monoclinic Co3MnMgO8 in C2, monoclinic, neutral helium interstitial defect, calculated in a cell of 26 atoms
functional: PBEsol0
calculated energy separation between the highest filled and lowest empty states: 2.891 eV
total spin moment per cell: 8 Bohr magnetons
largest single-site spin moment (m_max): 2.984 Bohr magnetons

rhombohedral Cd2Mg2Se3Te in R3m, rhombohedral, bismuth on the tellurium site, 1 out of 4
functional: hybrid DFT (HSE06)
calculated energy separation between the highest filled and lowest empty states: 0.000 eV

monoclinic Zn3CdMg3O7 in Cm, monoclinic, neutral vacant zinc site (site 3 of 3), calculated in a cell of 28 atoms
functional: HISS
calculated energy separation between the highest filled and lowest empty states: 1.797 eV
total spin moment per cell: 2 Bohr magnetons
largest single-site spin moment (m_max): 0.806 Bohr magnetons

chalcopyrite copper aluminum diselenide in I-42d, tetragonal, iridium on the aluminum site, 1 out of 10
functional: DFT (PBEsol)
calculated energy separation between the highest filled and lowest empty states: 0.000 eV

monoclinic Hg5CdSe2Te4 in Cm, monoclinic
functional: DFT (r2SCAN)
calculated energy separation between the highest filled and lowest empty states: 0.000 eV

trigonal MoWV2Te8 in P3m1, trigonal, tantalum on the molybdenum site, 1 out of 4
functional: hybrid DFT (HSE06)
remark: doubtful: the moment doesn't fit the electron count, so bands are partly filled on this k-mesh
calculated energy separation between the highest filled and lowest empty states: 0.000 eV
total spin moment per cell: 8.5 Bohr magnetons
largest single-site spin moment (m_max): 1.402 Bohr magnetons

hexagonal La2O3 in P-3m1, Si substituting for O (6-fold site), 5.56% Si
functional: hybrid DFT (HSE06)
calculated energy separation between the highest filled and lowest empty states: 0.671 eV
total spin moment per cell: 2 Bohr magnetons
largest single-site spin moment (m_max): 0.489 Bohr magnetons

α-vanadium pentoxide in Pmmn, orthorhombic, manganese on the vanadium site, 1 out of 8
functional: DD-r2SCANH
calculated energy separation between the highest filled and lowest empty states: 3.598 eV
total spin moment per cell: 2 Bohr magnetons
largest single-site spin moment (m_max): 2.115 Bohr magnetons